{"compound": "C6N6O3(001) slab", "space_group": "P2_1", "method": "r2SCAN+D4", "ionization potential [eV]": 7.85}
{"compound": "Na2Ti2O5 (sodium dititanate)", "space_group": "C2/m", "system": "(001) facet", "method": "r2SCAN meta-GGA", "ionization potential [eV]": 6.02}
{"compound": "Ga4GeSb2Se", "space_group": "I-42m", "system": "(102) surface", "method": "r2SCAN+rVV10", "ionization potential [eV]": 4.92}
{"compound": "CdHgSSe(11-20) slab", "space_group": "R3m", "method": "r2SCAN+rVV10", "ionization potential [eV]": 5.76}